Simulation summary

formula  space group  system  functional  result  measured
W$_{3}$Mo$_{5}$N$_{8}$  P3m1, trigonal  -  DFT (PBE)  cell length a 5.746 Å; c 5.693 Å; D$_{calc}$ 11.66 g cm⁻³; average nearest-neighbor distance ⟨d$_{NN}$⟩ 2.160 Å; minimum distance from N to its nearest neighbors 2.144 Å; longest N bond length in the first coordination shell 2.250 Å  -
NbWMoS$_{6}$  -  2D slab  DFT (PBE)  cell length a 3.252 Å; lattice constant b 16.92 Å; average nearest-neighbor distance ⟨d$_{NN}$⟩ 2.424 Å; thickness between the outermost atoms 3.137 Å  -
zinc-blende InSb  -  -  DFT (PBEsol)  cell length a 6.520 Å; D$_{calc}$ 5.668 g cm⁻³; average nearest-neighbor distance ⟨d$_{NN}$⟩ 2.823 Å  a = 6.48 Å (300 K), density 5778 kg/m³ (sphalerite)
TaHfS3Te  P3m1  at 0.5 GPa  r2SCAN+D3(BJ)  cell length a 3.550 Å; c 12.37 Å; D$_{calc}$ 7.174 g cm⁻³; average nearest-neighbor distance ⟨d$_{NN}$⟩ 2.552 Å  -
Ta$_{2}$GaC MAX phase  P6$_{3}$/mmc, hexagonal  +0.5% [0001] uniaxial strain  DFT (PBE)  cell length a 3.117 Å; c 13.70 Å; D$_{calc}$ 12.79 g cm⁻³; average nearest-neighbor distance ⟨d$_{NN}$⟩ 2.346 Å; minimum distance from C to its nearest neighbors 2.183 Å; longest C bond length in the first coordination shell 2.183 Å  unstrained Ta2GaC (MAX phase, P63/mmc): a = 3.1, c = 13.57 Å; unstrained Ta2GaC (P63/mmc): density 13.05 g/cm³ (theoretical density from lattice parameters)
LiPbNiF$_{6}$  P-31c, trigonal  -  PBE+U  cell length a 5.245 Å; c 9.885 Å  -
SiGe  Pm, monoclinic  -  DFT (PBE)  cell length a 6.867 Å; lattice constant b 3.972 Å; c 6.867 Å; D$_{calc}$ 3.786 g cm⁻³; average nearest-neighbor distance ⟨d$_{NN}$⟩ 2.406 Å; conventional unit cell angle β 109.4 °  -
Co$_{2}$Ni$_{2}$As$_{3}$P  Pmm2, orthorhombic  -  DFT (PBEsol)  cell length a 3.518 Å; lattice constant b 4.922 Å; c 6.065 Å; D$_{calc}$ 7.764 g cm⁻³; average nearest-neighbor distance ⟨d$_{NN}$⟩ 2.327 Å; minimum distance from Ni to its nearest neighbors 2.347 Å  -